formula, symmetry, experiment, theory, ε∞ (r2SCAN)
CaSc2O4, Pnma, -, DFT (r2SCAN), 4.21
Sr3Sc4O9, R3, -, DFT (r2SCAN), 4.02
Cu2MgSnTe4, I-42m, -, DFT (r2SCAN), 11.98
wurtzite-derived Zn3MoN4, -, -, DFT (r2SCAN), 7.05
CuGaSeS, Cc, -, DFT (r2SCAN), 8.29
digold trioxide, Fdd2, -, DFT (r2SCAN), 7.95
YBiO4, P2/c, -, DFT (r2SCAN), 5.55
zinc blende ZnSe, F-43m, electronic permittivity 6.1 (300 K), DFT (r2SCAN), 6.39
two-layer pseudowollastonite (monocalcium silicate), -, -, DFT (r2SCAN), 2.72
Ba2CaTeO6, Fm-3m, -, DFT (r2SCAN), 3.67
K2NiF4-type Ba2ZrO4, -, -, DFT (r2SCAN), 4.16
beta-TaON, P21/c, -, DFT (r2SCAN), 7.90
CdGaON, Pmn21, -, DFT (r2SCAN), 5.69
TaRuSb, F-43m, -, DFT (r2SCAN), 17.63
Zn2GeS4, I-42m, -, DFT (r2SCAN), 5.52
Ca2LaSbO6, P21/c, -, DFT (r2SCAN), 3.80
LiNbN2, Pnma, -, DFT (r2SCAN), 8.24
Co2O3, Pbcn, -, DFT (r2SCAN), 12.94
Cu2ZnSiSeS3, Cm, -, DFT (r2SCAN), 7.10
InAl2F9, P321, -, DFT (r2SCAN), 2.02
Ag3SbS4, Pmn21, -, DFT (r2SCAN), 7.95
tetragonal LaVO4, I41/amd, -, DFT (r2SCAN), 3.91
ZrGeO4, I41/a, -, DFT (r2SCAN), 4.53
MgCdSe2, I-42d, -, DFT (r2SCAN), 5.15
AgGa2AsSe2, I-4m2, -, DFT (r2SCAN), 9.35
Sr2MgWO6, I4/m, -, DFT (r2SCAN), 4.03
Al6C3N2, R-3m, -, DFT (r2SCAN), 6.07
Mg3ZnO4, Pm-3m, -, DFT (r2SCAN), 3.43
CuZn2AlTe4, I-42m, -, DFT (r2SCAN), 8.23
Cu2Ga2TeS3, C2, -, DFT (r2SCAN), 8.58
calcium magnesium nitride, P-3m1, -, DFT (r2SCAN), 5.15
orthorhombic dibarium silicate, -, -, DFT (r2SCAN), 3.37